{"formula": "gallium zinc oxide (amorphous, 1 Ga per 5 Zn)", "case": "Zn atom (bonded to 4 O; 3.77 Å from the defect) at interstitial H (charge -1; as a hydroxyl; nearest metals Zn at 2.3 Å, Zn at 2.3 Å, Ga at 2.4 Å, Zn at 2.4 Å and Zn at 2.6 Å)", "xc": "r2SCAN meta-GGA", "remark": "not checked against measurements; a learned potential made the glass; it may ionize in a larger cell; metals trap two of the electrons, and in HSE06 such forms are almost never as stable as charge +1; without the cell's charged background, about 0.2 eV higher per unit of positive charge; with the core hole its sign may differ", "initial-state Zn 1s binding-energy shift (relative to its element's mean in the defect-free film) [eV]": -0.13, "initial-state Zn 1s binding-energy shift (relative to the same atom without the defect) [eV]": -0.11}
{"formula": "single O atom inserted into amorphous W2N", "case": "one cell, highest saddle on the easiest endless route, nearby W at 1.92, 1.94, 2.19, 2.23 Å, excluding ZPE", "xc": "PBEsol on rescaled r2SCAN geometries", "remark": "not checked against measurements; a cell of the glass isn't fully settled; the settled glass's own saddles weren't calculated, which makes the barrier unsure; for H in metallic glasses such barriers are mostly above the measured ones; a learned potential made the glass", "activation energy of permeation (per atom, from triplet O2 gas) [eV]": -0.07}
{"formula": "SiH3Cl adsorbed on Co/Si-terminated CoSi(100) precovered with 3.4 CH2CHCH2 per nm²", "case": "1.17 nm² cell", "xc": "r2SCAN+rVV10//rev-vdW-DF2", "remark": "the same calculation in rev-vdW-DF2 missed its lab check on clean surfaces; the layer rearranges into a higher form than its reference, and a lower one may exist; it may split as it lands; the slab's lower magnetic state isn't used", "adsorption energy (negative if bound) [eV]": -1.17, "change in adsorption energy from the clean surface (positive if weaker) [eV]": 0.62}
{"formula": "isolated Ti atom dissolved interstitially in an amorphous Si-rich SiN:H dielectric (H atomic fraction 13%)", "case": "q = +3, EF = Eg/2 above the VBM, average of the lowest-energy sites of all cells", "xc": "DD-PBE0 on r2SCAN geometries", "remark": "not checked against measurements; the glass is a bond-switching model; the guest binds to a flaw of the glass in some cells", "solution energy (against a free Ti atom) [eV]": -1.00}
{"formula": "single S atom inserted into amorphous Ta36Si14N50", "case": "average over simulation cells", "xc": "r2SCAN meta-GGA", "remark": "not checked against measurements; a cell of the glass isn't fully settled; the settled glass's own saddles weren't calculated, which makes the barrier unsure; leaves out a cell with no converged saddle; a learned potential made the glass", "zero-point correction to the activation energy of permeation (from triplet S2 gas) [eV]": 0.03}
{"formula": "CH3N(CH2)CH2CH2N(CH3)CH3 on the Al-terminated (10-11) surface of Ni2Al3", "xc": "r2SCAN+rVV10//rev-vdW-DF2", "remark": "the same calculation in rev-vdW-DF2 missed its lab check", "formation energy (against CH4(g), NH3(g) and H2(g)) [eV]": 4.64}
{"formula": "Ge-N bond-breaking reaction in wet etching of an oxidized germanium nitride surface (modeled as the cluster GeF3-NHGe(OH)3) by aqueous HCl", "case": "associative route in 1 M pre-associated etchant with 3 extra explicit solvent waters", "xc": "r2SCAN-D4/SMD//B3LYP-D4", "remark": "this method missed its lab check; in ωB97M-V/SMD it lies below a neighboring minimum, so is no barrier from that side", "Gibbs energy of the first transition state relative to the separated reactants (Ge-Cl forms, 25 °C) [kJ/mol]": 15.2, "Gibbs energy of the fourth transition state relative to the separated reactants (H transfer, 25 °C) [kJ/mol]": -66.6}
{"formula": "β-Si3N4(0001) with 6.0 NH2/nm² and 6.0 NH/nm²", "case": "band of the rock of NH2 bonded to Hf and Si (mixed with the twist of NH2 bonded to Hf and Si; one mode per cell) at the reacting site after the step N-H* + HfI4 → N-HfI3* + HI, 1.5 nm² surface cell", "xc": "r2SCAN+rVV10", "remark": "the product may have lower forms; less sure, as it couples to atoms that were held", "share of the named motion in the band [%]": 28}
{"formula": "a single Hf adatom at an A step (with a square microfacet) of Os(0001)", "xc": "RPBE", "energy at the step's foot relative to the terrace [eV]": -1.335}
{"formula": "indium zinc oxide (amorphous, 2 In per 1 Zn)", "case": "In atom (bonded to 6 O; 3.19 Å from the defect) at interstitial H (charge -1; as H on metal; nearest metals Zn at 1.7 Å, In at 1.9 Å, In at 2.7 Å, In at 3.1 Å and In at 3.2 Å)", "xc": "r2SCAN meta-GGA", "remark": "such values missed their lab check, which had only other elements; a learned potential made the glass; usually not the lowest form at this charge", "quadrupole coupling C_Q of ¹¹⁵In [MHz]": 190, "field-gradient asymmetry η": 0.67}
{"formula": "wurtzite Al0.67Sc0.33N(0001) film sandwiched between two Mo(110) electrodes under short-circuit boundary conditions", "case": "8 cation planes thick, ordered alloy with zigzag chains of the rarer cation, bcc Mo strained to fit the film, abrupt single-domain model, polarized from bottom to top, with one N moved from the film's outermost layer into the electrode at the bottom interface, one per 83 Å², neutral cell", "xc": "PBEsol on r2SCAN+rVV10 geometries", "remark": "not checked against measurements; includes a change in the film far from the defect; includes a slide or shear of the stack", "energy to move that N into the electrode [eV]": 1.16}
{"formula": "indium gallium oxide (amorphous, 1 In per 2 Ga)", "case": "O atom (bonded to 3 Ga; 2.66 Å from the defect) at an O vacancy holding one H (charge +1; as H on metal; the missing O was bonded to 3 Ga; nearest metals Ga at 1.9 Å, Ga at 1.9 Å, Ga at 2.6 Å, In at 3.2 Å and Ga at 3.3 Å)", "xc": "LAK on r2SCAN geometries", "remark": "such values missed their lab check; a learned potential made the glass", "quadrupole coupling C_Q of ¹⁷O [MHz]": 4.08}
{"formula": "V_O near the a-HfO2/1L-WS2 interface", "case": "4.3 Å from interface 2 in a-HfO2, coordinated by 4 Hf", "xc": "r2SCAN+rVV10", "remark": "one site in one model; one charge is only metastable; includes a wider rearrangement of the stack; not converged with the cell's size; a lower structure may be missing; the same calculation in HSE06 missed its lab check", "transition level above valence band of monolayer WS2 (+2/+1) [eV]": 2.80, "transition level above valence band of monolayer WS2 (+2/0) [eV]": 2.54}
{"formula": "sinoite (disilicon dinitride oxide)", "case": "complex formed by a substitutional Al impurity at the Si site and an O antisite on the N site (Al_{Si}–O_{N}), charge +1, spin 1/2, about C1 symmetry, nucleus: O with 2 Si at 1.60 to 1.64 Å, 2.65 Å from the atom with the most spin", "xc": "HSE06 hybrid DFT", "isotropic ¹⁷O hyperfine coupling a [MHz]": -10.9, "axial ¹⁷O hyperfine coupling b (A∥ = a + 2b) [MHz]": -5.08, "quadrupole coupling eQVzz/h of ¹⁷O [MHz]": -5.13, "field-gradient asymmetry η": 0.23, "net spin on the atom (in its Voronoi cell) [electrons]": 0.026, "net s spin on the atom (in its PAW sphere) [electrons]": 0.002}
{"formula": "thermal atomic layer deposition of ruthenium on Ru(10-11) from ruthenium acetylacetonate (Ru(acac)3) and HCOOH", "case": "doses: 10 Pa for 2 s then 100 Pa for 10 s, with 5 s purges, acac: acetylacetonate", "xc": "a mean-field microkinetic model on r2SCAN+rVV10//rev-vdW-DF2 (worse than guessing on published processes)", "remark": "this model missed its lab check; the precursor already loosens a ligand as it lands; the model has no sink for the precursor's carbon, so any that stays limits growth; no sign that the precursor is stable", "highest temperature of the ALD window (scanned from 50 to 400 °C) [°C]": 400}
{"formula": "reaction Cu(hfac)(cod)* → Cu(cyclo[CCH2CH2CHCHCH2CH2CH])(hfac)* + H* on Al-terminated θ-CuAl2(001) precovered with 21.9 Cu per nm²", "case": "1.83 nm² cell, cod: 1,5-cyclooctadiene, hfac: hexafluoroacetylacetonate", "xc": "r2SCAN+rVV10//rev-vdW-DF2", "remark": "the same calculation in rev-vdW-DF2 missed its lab check on clean surfaces' barriers; the surface itself rearranges; counts from the reactant's rearranged layer; the layer is metastable; the clean surface was searched harder than the layer; it binds differently on the clean surface", "energy of the transition state less that on the clean surface, both relative to the gas [eV]": -0.15}
{"formula": "amorphous multicomponent oxide with In, Ga and Zn cations in a mole ratio of 5:1:3", "case": "Zn atom (bonded to 5 O; 3.41 Å from the defect) at interstitial H (charge +1; as a hydroxyl; nearest metals Ga at 2.5 Å, In at 2.6 Å, In at 2.6 Å, In at 2.9 Å and In at 3.1 Å)", "xc": "LAK on r2SCAN geometries", "remark": "such values missed their lab check; a learned potential made the glass", "quadrupole coupling C_Q of ⁶⁷Zn [MHz]": -14.0}
{"formula": "N-substituted o-ZrO2 (Pca2₁, polar) with N on 3.12% of anion sites and compensating vacancies on 1.56% of O sites", "case": "(001) orientation, 0% equibiaxial strain, Zr32O61N2 simulation cell, homogeneous P reversal via Pbcm, O traversing the metal-ion planes", "xc": "r2SCAN meta-GGA", "remark": "the same calculation in r2SCAN+rVV10 missed its lab check; real films switch at far lower fields", "intrinsic coercive field from the path's steepest slope (forward) [MV/cm]": 16.2, "intrinsic coercive field from the path's steepest slope (backward) [MV/cm]": 15.3}
{"formula": "monoclinic hafnium(IV) oxide", "case": "complex formed by a substitutional Sc impurity at the Hf site and a substitutional Y impurity at the Hf site (Sc_{Hf}–Y_{Hf}), charge -1, spin 1/2, about C1 symmetry, nucleus: O with 3 Hf at 2.04 to 2.18 Å, 2.7 Å from the atom with the most spin", "xc": "r2SCAN on HSE06 geometries", "remark": "this charge is never the stable one; in a test radical the isotropic part was over 25% off the all-electron value", "isotropic ¹⁷O hyperfine coupling a [MHz]": -12.8, "axial ¹⁷O hyperfine coupling b (A∥ = a + 2b) [MHz]": -11.0}
{"formula": "amorphous multicomponent oxide with In, Ga and Zn cations in a mole ratio of 1:2:1", "case": "O atom (bonded to 1 In and 3 Zn; 3.27 Å from the defect) at an O vacancy holding two H (charge +2; as one H on metal and a hydroxyl; the missing O was bonded to 2 In, 1 Ga and 1 Zn; nearest metals Zn at 2.0 Å, In at 2.2 Å, In at 2.3 Å, Ga at 2.5 Å and In at 3.4 Å)", "xc": "LAK on r2SCAN geometries", "remark": "such values missed their lab check; a learned potential made the glass", "quadrupole coupling C_Q of ¹⁷O [MHz]": -2.18}
{"formula": "monoclinic zirconium(IV) oxide", "case": "complex formed by a substitutional Nb impurity at the Zr site and the H interstitial (Nb_{Zr}–H_{i}), charge +1, spin 1/2, about C1 symmetry, nucleus: Zr with 7 O at 2.05 to 2.26 Å, 3.54 Å from the atom with the most spin", "xc": "HSE06 hybrid DFT", "remark": "hardly checked against measurements for such a metal; the isotropic part lacks core polarization", "axial ⁹¹Zr hyperfine coupling b (A∥ = a + 2b) [MHz]": -0.50}
{"formula": "a single Mn adatom on Pt(111) under 1.5% of biaxial compression", "xc": "transition-state theory on r2SCAN+rVV10", "remark": "not checked against measurements; only a scale, as the barrier is under 3 kT", "rate per path of hopping in the easiest direction (400 °C) [s⁻¹]": 1.9e+11}
{"formula": "amorphous Ga2O3", "case": "H atom (of a hydroxyl; nearest O at 0.982 and 1.86 Å; its O has Ga at 1.88 Å (which has 4 O), Ga at 1.96 Å (5 O)) at interstitial H (charge +1; as a hydroxyl; nearest metals Ga at 2.5 Å, Ga at 2.5 Å, Ga at 2.7 Å, Ga at 2.9 Å and Ga at 3.1 Å)", "xc": "LAK on r2SCAN geometries", "remark": "such values missed their lab check, which had only other elements; a learned potential made the glass", "quadrupole coupling C_Q of ²H [MHz]": 0.236, "field-gradient asymmetry η": 0.12}
{"formula": "Co substituting for Al at the coincidence interface of IrAl(110) with O-terminated α-quartz SiO2(0001)", "case": "most stable site, one solute atom per 1.27 nm², matched at 10:6 surface cells, rotated by 0°, SiO2 strained by 1.4% and -0.6%", "xc": "r2SCAN meta-GGA", "remark": "an idealized interface, with no sites tried inside the SiO2; the partner has distorted; the host has moments that may be an artifact", "shortest Co-Ir distance from the solute [Å]": 2.51, "shortest Co-Al distance from the solute [Å]": 2.77, "Bader charge of the Co solute [e]": 0.47, "Hirshfeld magnetic moment of the Co solute [μB]": 2.12, "Voronoi volume of the Co solute [Å³]": 17.4}
{"formula": "second transition state in the aqueous cleavage of the Si-F bond of Si(OH)3-F by OH⁻", "case": "6 further explicit waters, etchant at 1 mol/L, associative path; at this point: Si-F breaks", "xc": "B3LYP-D4/C-PCM", "Si-F distance (bond to the leaving group) [Å]": 2.300, "magnitude of the imaginary frequency [cm-1]": 187}
{"formula": "amorphous multicomponent oxide with In, Ga and Zn cations in a mole ratio of 3:1:1", "case": "In atom (bonded to 6 O; 3.85 Å from the defect) at interstitial H (charge -1; as H on metal; nearest metals In at 1.8 Å, In at 2.0 Å, Ga at 3.2 Å, Zn at 3.3 Å and Ga at 3.5 Å)", "xc": "LAK on r2SCAN geometries", "remark": "such values missed their lab check, which had only other elements; a learned potential made the glass; usually not the lowest form at this charge; the sign means little, as η is near 1", "quadrupole coupling C_Q of ¹¹⁵In [MHz]": -151}
{"formula": "a Si vacancy near the interface of pseudomorphic Si0.5Ge0.5 on Si(001)", "case": "3.4 Å into the Si from interface 1", "xc": "TASK", "remark": "one site in one model; shallow levels aren't counted; the defect moves or rebonds away from this site", "stable charge with the Fermi level at the VBM of Si0.5Ge0.5 [e]": 0.00, "stable charge with the Fermi level at the CBM of Si0.5Ge0.5 [e]": -2}
{"formula": "lone Rh ad-atom on Pd(100)", "xc": "DFT (PBEsol)", "energy change on exchange with a surface atom [eV]": -0.452}
{"formula": "MoBr3 bound to the silicon-terminated (10-11) face of hexagonal-phase MoSi2", "xc": "detailed balance with unit sticking on optB88-vdW//rev-vdW-DF2", "remark": "the same calculation in rev-vdW-DF2 missed its lab check on binding energies; the surface itself rearranges; some starts fell apart, so it may be short-lived", "log10 of the desorption rate constant in s⁻¹ (200 °C)": -22.8, "log10 of the desorption rate constant in s⁻¹ (300 °C)": -15.6, "log10 of the desorption rate constant in s⁻¹ (400 °C)": -10.5}
{"formula": "a regular As-As bond near the interface of Al2O3 on As-terminated GaAs(001)", "case": "1.5 Å into the GaAs from interface 2, the lower As-terminated (001) face of GaAs against Al2O3, total charge 0, reaction: among the atoms of As-As + H2, a step that breaks As-As, As-H, As-H, O-Al and Al-H and forms As-H, As-H and As-H", "xc": "RPBE", "remark": "one path at one site in one model; a more direct path may be much lower; more than one step, with one saddle converged; r2SCAN's zero-point terms may not suit the hybrids; not checked against measurements", "energy of the transition state relative to the neutral site alone and H2 in the gas [eV]": 1.41}
{"formula": "indium gallium oxide (amorphous, 3 In per 1 Ga)", "case": "O atom (neighbours Ga at 1.85 Å (which has 4 O), In at 2.14 Å (5 O), In at 2.18 Å (5 O); 2.61 Å from the defect) at an O vacancy (charge 0; the missing O was bonded to 3 In and 1 Ga; nearest metals In at 1.5 Å, In at 2.4 Å, Ga at 2.5 Å, In at 2.6 Å and In at 2.8 Å), 1 eV broadening applied, energy calibrant: measured ZnO peak", "xc": "r2SCAN with half a core hole", "remark": "such values missed their lab check; a learned potential made the glass; it may ionize in a larger cell; includes a lasting rearrangement of the glass", "onset of the O K-edge absorption (where the cross-section reaches 0.25 Mb) [eV]": 531.37, "centroid of the O K-edge absorption (over 528 to 548 eV) [eV]": 538.38, "peak energy of the O K-edge absorption (1st of 6 peaks) [eV]": 533.0, "peak energy of the O K-edge absorption (2nd of 6 peaks) [eV]": 534.2, "peak energy of the O K-edge absorption (3rd of 6 peaks) [eV]": 536.3, "peak energy of the O K-edge absorption (4th of 6 peaks) [eV]": 538.2}
{"formula": "reaction ScCp2Cl* → Sc(cyclo[CCHCHCHCH])CpCl* + H* on Al/Sc-terminated Al3Sc(111) precovered with 6.9 CH3 per nm²", "case": "supercell area of 2.03 nm²", "xc": "optB88-vdW//rev-vdW-DF2", "remark": "the same calculation in rev-vdW-DF2 missed its lab check on clean surfaces' barriers; the barrier may be far too high, as the path may not begin at the reactant's lowest pose; the surface itself rearranges; the layer rearranges into a higher form than its reference, and a lower one may exist; it binds differently on the clean surface", "energy of the transition state less that on the clean surface, both relative to the gas [eV]": 1.68}